Simulation summary

NiY6I10 [P-1]
functional: r²SCAN+rVV10
Y–Ni nearest-neighbor distance: 2.63 angstrom
Y–I nearest-neighbor distance: 3.02 angstrom

BaGeTe3 [C2/m]
functional: r²SCAN+rVV10
Ge–Te nearest-neighbor distance: 2.55 angstrom
Ba–Te nearest-neighbor distance: 3.55 angstrom

ordered In2.5Ga0.5Sn2 [P4/mmm]
functional: r2SCAN
width of the energy range where the principal components of Re ε differ in sign: 0.00 eV
mean imaginary part of the interband dielectric function from 800 to 2500 nm: 57

RbCo2F6 [C2/m]
functional: r²SCAN+U
average Bader volume of Rb: 27.1 Å^3
average Bader volume of Co: 8.2 Å^3
average Bader volume of F: 15.6 Å^3

BaAuP [P213]
functional: r²SCAN+rVV10
Au–P nearest-neighbor distance: 2.47 angstrom
Ba–P nearest-neighbor distance: 3.18 angstrom

TaTl2Cl4F2 [C2/m]
functional: r²SCAN+rVV10
E(VB) − E(VB−1) in the spin channel of the valence-band maximum: 2.51 eV

SnRhCu2 [P4/mmm]
functional: r2SCAN
density of states at the Fermi level with spin-orbit coupling: 0.56 per eV per atom

Y5AsS4 [Immm]
functional: r2SCAN
imaginary part of the interband dielectric function at 3 eV: 2.3
imaginary part of the interband dielectric function at 5 eV: 4.7

Mn8CaO16 [Pc]
functional: HSE06
maximum magnitude of the atomic-sphere moment μ(Mn): 3.27 μB

NiRb2Cl5 [I4mm]
functional: r²SCAN+U+rVV10 shifted to the HSE06 gap
refractive index n (λ → ∞): 2.07
high-frequency relative permittivity: 4.27
real refractive index (589 nm): 1.60
long-wavelength Δn: 0.384
optical anisotropy Δn (589 nm): 0.658
direct absorption edge (α = 1 μm⁻¹): 1.64 eV

Sr7H12Cl2 [P-6]
functional: HSE06
calculated minimum direct band gap: 5.02 eV
calculated band gap with SOC: 4.94 eV

Sn2SrSb2 [R-3m]
functional: r²SCAN+rVV10
Sn–Sb nearest-neighbor distance: 2.96 angstrom
Sr–Sb nearest-neighbor distance: 3.34 angstrom

Y2AsO [Pmmn]
functional: r2SCAN
luminous transmittance T_lum for a 10 nm thin film: 57 %
width of the energy range where the principal components of Re ε differ in sign: 0.48 eV
mean imaginary part of the interband dielectric function from 800 to 2500 nm: 6.4

C13H7Cl2FO2 [P21]
functional: r²SCAN+rVV10
electron occupation of the 2p subshell per carbon atom: 2.7
occupied C 2p band centre relative to the VBM: -5.00 eV
electron occupation of the 1s subshell per hydrogen atom: 0.7
occupied H 1s band centre relative to the VBM: -5.84 eV
electron occupation of the 2p subshell per oxygen atom: 4.4
occupied O 2p band centre relative to the VBM: -4.19 eV

C3H8N2S2 [P21/c]
functional: r²SCAN+rVV10
average Bader volume of C: 8.2 Å^3
average Bader volume of H: 4.6 Å^3
average Bader volume of N: 12.7 Å^3
average Bader volume of S: 31.1 Å^3

TaMgBiO5 [Pbca]
functional: HSE06
calculated bandgap energy: 4.33 eV

CaFe2O4-type Al2MgO4
functional: r2SCAN
energy spacing of the two uppermost valence bands: 0.00 eV

C13H10N2O8 [P-1]
functional: HSE06
calculated minimum direct band gap: 3.91 eV
calculated band gap with SOC: 3.91 eV

Ti2FeGa2 [I41/amd]
functional: r2SCAN
DOS(E_F): 0.17 per eV per atom

Cu3B2P2O9(HPO4)(OH)2 [Cc]
functional: r2SCAN
CBM effective mass: 7.70 m₀

C14H38N4NiO10 [P-1]
functional: r²SCAN+rVV10
hole effective density of states (Nv) at 300 K: 5e+20 per cm³
E(VB) − E(VB−1) in the spin channel of the valence-band maximum: 1.40 eV
energy separation between the spin-up and spin-down valence-band maxima: 1.14 eV

AlOs3Si2 [P4/mmm]
functional: r2SCAN
width of the energy range where the principal components of Re ε differ in sign: 0.00 eV
mean imaginary part of the interband dielectric function from 800 to 2500 nm: 5.1

NiCu3 [Pmmm]
functional: r2SCAN
imaginary part of the interband dielectric function at 0.5 eV: 50
imaginary part of the interband dielectric function at 0.75 eV: 38
imaginary part of the interband dielectric function at 1 eV: 39
imaginary part of the interband dielectric function at 1.25 eV: 30
imaginary part of the interband dielectric function at 1.5 eV: 23
imaginary part of the interband dielectric function at 2 eV: 18

Sn2Ga6Zn [C2/m]
functional: r2SCAN
principal component of the electric field gradient at the zinc site: 1.28 ×10²¹ V/m²
EFG asymmetry parameter η at the Zn site: 0.55
magnitude of the Zn quadrupole coupling constant: 3.77 MHz
highest Zn NQR frequency: 1.07 MHz
principal component of the electric field gradient at the tin site: -4.36 ×10²¹ V/m²
EFG asymmetry parameter η at the Sn site: 0.10

YInSeS [P-6m2]
functional: r²SCAN+rVV10
ΔH_f: -1.56 eV/atom

Sr3MgH8 [P63mc]
functional: r2SCAN
ΔH_f: -0.55 eV/atom

Al4GaZn [Cmcm]
functional: r2SCAN
imaginary part of the interband dielectric function at 3 eV: 8.5
imaginary part of the interband dielectric function at 5 eV: 1.7

Fe4YSi2 [Pnnm]
functional: r2SCAN
mean Bader charge on yttrium atoms: 1.67 e
mean Bader charge on iron atoms: -0.06 e
mean Bader charge on silicon atoms: -0.71 e

Zn9Fe3Zr [C2/m]
functional: r2SCAN
resistivity–mean free path product along the worst axis: 23.9 ×10⁻¹⁶ Ω m²
degree of transport spin polarisation: -3 %

CaMnTa2N4 [Cmcm]
functional: r2SCAN
highest spin moment in any atom-centred sphere: 2.52 μB

Ir2YSi [I41/amd]
functional: r2SCAN
unscreened Drude plasma frequency ħω_p: 2.52 eV
minimum unscreened plasma energy over polarizations: 2.21 eV
lowest plasmon energy: 18.63 eV
fraction of incident sunlight absorbed by an opaque specimen: 45 %
luminous transmittance T_lum for a 10 nm thin film: 21 %
width of the energy range where the principal components of Re ε differ in sign: 0.00 eV

Ni2Pt3Ga3 [P63/mcm]
functional: r2SCAN
resistivity–mean free path product along the worst axis: 18.2 ×10⁻¹⁶ Ω m²